Calculated properties

ZrN in Fm-3m, Ir on Zr's site by r2SCAN meta-GGA => net Bader charge of iridium -0.19 e, Ir magnetic moment 0 Bohr magnetons, relaxation volume ΔV_rel 4.6 Å^3, shortest Ir-N interatomic distance 2.03 Å, shortest Ir-Zr interatomic distance 2.54 Å